* MgO [Fm-3m], Al on Mg's site next to interstitial H, charge +1, spin 1/2, about Cs symmetry, nucleus: Mg with 1 H at 1.91 Å and 6 O at 2.08 to 2.18 Å, 1.91 Å from the atom with the most spin: HSE (remark: this charge is never the stable one) ²⁵Mg quadrupolar coupling constant CQ -0.66 MHz, spin-up minus spin-down electron count in the atom's Voronoi cell -0.003 electrons, site-projected net spin of s character (PAW sphere) -0.001 electrons, p-projected spin magnetization within the atom's PAW sphere -0.001 electrons, d-projected spin magnetization within the atom's PAW sphere 0.001 electrons
* ordered Hf0.5Zr0.5O2 [Pc, #7], Mg–Si complex (Mg_{Hf}–Si_{Hf}), polar orthorhombic phase, Hf and Zr in alternate (001) planes, charge -1, spin 1/2, about C1 symmetry, nucleus: Mg with 6 O at 2.02 to 2.42 Å, part of the defect, 5.24 Å from the atom with the most spin: DD-PBE0 on HSE06 geometries (remark: this charge is never the stable one) ²⁵Mg quadrupolar coupling constant CQ 5.07 MHz, spin-up minus spin-down electron count in the atom's Voronoi cell 0.000 electrons
* h-BN [P63/mmc], B on N's site next to Mg on B's site, at the measured lattice, charge +2, spin 1/2, about Cs symmetry, nucleus: Mg with 3 N at 2.15 to 2.18 Å and 1 B at 2.28 Å, part of the defect, 2.28 Å from the atom with the most spin: r²SCAN on HSE06 geometries (remark: the sign means little, as η is near 1) ²⁵Mg quadrupolar coupling constant CQ 11.5 MHz
* aluminum nitride (AlN), C–Mg complex (C_{N}–Mg_{Al}), charge -1, spin 1/2, about C3v symmetry, nucleus: Mg with 3 N at 2.01 to 2.02 Å and 1 C at 2.16 Å, part of the defect, 2.16 Å from the atom with the most spin: PBEsol on HSE06 geometries ²⁵Mg quadrupolar coupling constant CQ 12.7 MHz, spin-up minus spin-down electron count in the atom's Voronoi cell 0.075 electrons